According to r²SCAN, La2AgP2O (C2/m) (at 600 K) has a median mean free path of heat-carrying phonons of 15 nm, a median heat-carrier speed of 2.3 km s⁻¹ and a median relaxation time of heat-carrying phonons of 5.4 ps.
According to r²SCAN, chlorothionite K2CuSO4Cl2 has an average on-site force constant of K of 38 N/m, an average on-site force constant of Cu of 162 N/m, an average on-site force constant of S of 1197 N/m, an average on-site force constant of Cl of 65 N/m and an average on-site force constant of O of 348 N/m.